Calculated properties

Task: estimate the DFT (r2SCAN) result for PdSb2O6 (space group P42/mnm).
Answer: maximum spin moment within an atomic sphere 1.27 μ_B and total energy of the lowest non-AM ordering minus that of the lowest AM ordering -45 meV per magnetic atom

Q: What does DFT (r2SCAN) give for Hf3FeN (space group Cmcm)?
A: The maximum spin moment within an atomic sphere is 1.65 μ_B.